Calculated properties

## TiN(111), Ti-terminated, no adsorbates, etch step NF3(g) → 3 F (each on 3 Ti) + N (on 3 Ti) (NF3 breaking its N-F bond), 0.93 nm^2 surface supercell
RPBE//r²SCAN+rVV10 results
remark: not checked against measurements; its electronic state is in doubt; r2SCAN+rVV10's magnetism here may be an artefact
energy of reaction, separated reactants to product: -14.74 eV

## a single S adatom on Ti(0001)
GGA-PBEsol results
remark: not checked against measurements; the program warned about an electronic state
atomic adsorption energy with respect to the isolated atom (negative means binding): -7.059 eV

## scandium nitride (ScN) [No. 225], tensile loading in the [110] direction, uniaxial stress state
r²SCAN results
remark: past the first instability in r2SCAN
σ_true (tension, ε = 22.5%): 45.9 GPa
σ_true (tension, ε = 25%): 46.8 GPa
σ_true (tension, ε = 27.5%): 47.4 GPa
σ_true (tension, ε = 30%): 47.5 GPa
σ_true (tension, ε = 32.5%): 47.2 GPa
σ_true (tension, ε = 35%): 46.6 GPa

## amorphous In-Ga oxide (In:Ga = 1:2), In atom (bonded to 6 O at 2.10 to 2.25 Å), defect-free, quenched sample 8
r²SCAN with semicore states results
remark: such values missed their lab check, which had only other elements; a learned potential made the glass
¹¹⁵In quadrupolar coupling constant C_Q: 184 MHz

## tungsten carbide (WC) [No. 187], vacancy-mediated migration of cadmium, substituting for C, as a complex with a vacant C site
r²SCAN results
remark: this method missed its lab check; an upper bound
activation energy for diffusion with a frozen-in vacancy concentration: 2.69 eV

## the gas-phase protolysis Al(CH3CH(CH3)O)(CH3)2 + N2H4 → Al(CH3CH(CH3)O)(NH2NH)(CH3) + CH4
ωB97X-D3(BJ) results
entropy change of the reaction at 298 K and 1 bar: -49.7 J/(mol K)
ΔZPVE from reactants to products: -1.5 kJ/mol

## wurtzite zinc oxide, silver at the zinc position complexed with nitrogen at the oxygen position, charge -1, spin 1/2, about C3v symmetry, nucleus: O with 4 Zn at 1.95 to 2.02 Å, 3.08 Å from the atom with the most spin, mean of 3 alike
r²SCAN on HSE06 geometries results
¹⁷O quadrupolar coupling constant CQ: 0.51 MHz
Voronoi spin population of the atom: 0.019 electrons

## decomposition of CH3CH2I* into CH2CH2I* and H* over Ru(0001) with MeCp preadsorbed at 1.9 × 10¹⁴ cm⁻², cell cross-section 1.59 nm^2
r²SCAN+rVV10//rev-vdW-DF2 results
remark: the same calculation in rev-vdW-DF2 missed its lab check on clean surfaces' barriers; an adsorbed state may be short-lived; the saddle is mainly another motion than the bond's breaking; further bonds break past the saddle
reverse Ea relative to isolated adsorbed products: 0.05 eV